First-principles data

r²SCAN+rVV10 with HSE06 band edges run on cadmium telluride (CdTe), Agᵢ (remark: a lower state may be missing) finished: highest stable charge = 1 e, lowest stable charge = 0.00 e
DD-RSH-CAM run on rhombohedral bismuth telluride (space group R3̄m), Ta_Bi (remark: this method missed its lab check) finished: highest stable charge = 2 e, lowest stable charge = 0.00 e
DD-RSH-CAM run on InAlP2 (space group P-4m2), Pd on Al's site finished: highest stable charge = 1 e, lowest stable charge = -2 e
DD-RSH-CAM run on AlGaSb₂ (space group P4̄m2), Crᵢ, ordered alloy (remark: a lower state may be missing; a further charge may be stable; this method missed its lab check) finished: highest stable charge = 1 e, lowest stable charge = 0.00 e
HSE06 run on rhombohedral Bi2Se3 (space group R-3m), As on Se's site, on the 6c site with 3 Bi neighbours at a mean 2.85 Å (remark: a further charge may be stable; a charge may not be stable; this method missed its lab check) finished: highest stable charge = 5 e, lowest stable charge = -1 e
HSE06 run on zinc-blende boron phosphide, Ca_B (remark: not checked against measurements) finished: highest stable charge = 1 e, lowest stable charge = -1 e
HSE06 run on Ge₄Se₃S (space group P1̄), Mo_Ge, ordered alloy, Wyckoff 2i, site coordination 1 S + 2 Se, d_avg = 2.53 Å finished: highest stable charge = 1 e
r²SCAN with HSE06 band edges run on gallium phosphide (GaP), Mnᵢ (remark: a lower state may be missing) finished: highest stable charge = 2 e, lowest stable charge = 0.00 e
HSE06 run on wurtzite CdSe (space group P63mc), Nb on Cd's site (remark: a charge may not be stable; a further charge may be stable) finished: highest stable charge = 3 e
HSE06 run on Al₇BN₈ (space group Cm), Ag_Al, atomically ordered alloy, substitution at the 4b Wyckoff site, 4 neighbouring N atoms, average site–N distance 1.90 Å (remark: a charge may not be stable) finished: highest stable charge = 3 e